{"formula": "DyBiBr6", "sg": "C2", "xc": "a search for hops corrected in HSE06 (with a learned potential, which alone relaxed some or all structures)", "E_m(V_Br) along the lowest-barrier path (HSE06) [eV]": 0.434}
{"formula": "Na2Pb3Br8", "sg": "C2/m", "xc": "a search for hops corrected in HSE06 (with a learned potential, which alone relaxed some or all structures)", "remark": "here with no correction for the supercell's size", "E_m(V_Br) along the lowest-barrier path (HSE06) [eV]": 0.37}
{"formula": "PbLa2Br2", "sg": "P-3m1", "xc": "a search for hops corrected in HSE06 (with a learned potential, which alone relaxed some or all structures)", "remark": "here with no correction for the supercell's size", "E_m(V_Br) along the lowest-barrier path (HSE06) [eV]": 0.402}
{"formula": "LiBiBr4", "sg": "C2/m", "xc": "a search for hops corrected in HSE06 (with a learned potential, which alone relaxed some or all structures)", "remark": "here with no correction for the supercell's size", "E_m(V_Br) along the lowest-barrier path (HSE06) [eV]": 0.139}